r²SCAN+rVV10 predicts that CaBi$_2$F$_{12}$ (space group P-1, #2) has an elastic constant (C11) of 30.5 GPa, an elastic constant (C12) of 8.3 GPa, an elastic constant (C13) of 13.2 GPa, an elastic constant (C22) of 34.6 GPa, an elastic constant (C23) of 20.6 GPa and an elastic constant (C33) of 38.7 GPa.